Calculated properties

We ran DFT (LDA) on ordered MgAl$_{1.5}$Ga$_{0.5}$Te$_4$ [C2] (remark: doubtful: it includes the strain energy of another functional's geometry) and found that its formation energy referenced to the I-4 phases of MgGa$_2$Te$_4$ and MgAl$_2$Te$_4$ is 1.714 meV/atom.